Q: What does PBEsol give for HfTeS (No. 12)?
A: The shear modulus is 18 GPa and the tensile modulus is 43 GPa.

Task: estimate the r2SCAN+U result for Cu2HfO3 (No. 193).
Answer: shear modulus 25 GPa and tensile modulus 69 GPa

Task: estimate the r2SCAN result for LiCu6In3Hf2O12 (P-31m).
Answer: shear modulus 38 GPa and tensile modulus 104 GPa

Task: estimate the r2SCAN result for ZrBe4C3 (No. 166).
Answer: shear modulus 208 GPa and tensile modulus 470 GPa

Task: estimate the r2SCAN+U result for calcite-type VBO3 (R-3c).
Answer: shear modulus 96 GPa and tensile modulus 250 GPa

Task: estimate the r2SCAN result for CuGe2P3 (No. 9).
Answer: shear modulus 59 GPa and tensile modulus 146 GPa

Q: What does r2SCAN give for KZnCrO4F (No. 2)?
A: The shear modulus is 27 GPa and the tensile modulus is 65 GPa.

Task: estimate the r2SCAN result for MgZnNiO3 (No. 156).
Answer: shear modulus 96 GPa and tensile modulus 248 GPa

Task: estimate the r2SCAN+D4 result for Ta2CSe2 (No. 164).
Answer: shear modulus 48 GPa and tensile modulus 115 GPa

Q: What does r2SCAN give for HfNbC2 (I41/amd)?
A: The shear modulus is 210 GPa and the tensile modulus is 504 GPa.

Q: What does r2SCAN give for FeCo14Ge (No. 123)?
A: The shear modulus is 78 GPa and the tensile modulus is 206 GPa.

Q: What does r2SCAN give for NdGd3Ge4O14 (No. 166)?
A: The shear modulus is 114 GPa and the tensile modulus is 289 GPa.

Q: What does PBEsol give for NbAl5 (No. 155)?
A: The shear modulus is 85 GPa and the tensile modulus is 204 GPa.

Task: estimate the r2SCAN result for ScGeTe3 (No. 148).
Answer: shear modulus 13 GPa and tensile modulus 31 GPa

Task: estimate the r2SCAN result for TiRuGe (No. 189).
Answer: shear modulus 83 GPa and tensile modulus 219 GPa

Task: estimate the PBEsol result for ScZrMo2C4 (P-3m1).
Answer: shear modulus 157 GPa and tensile modulus 398 GPa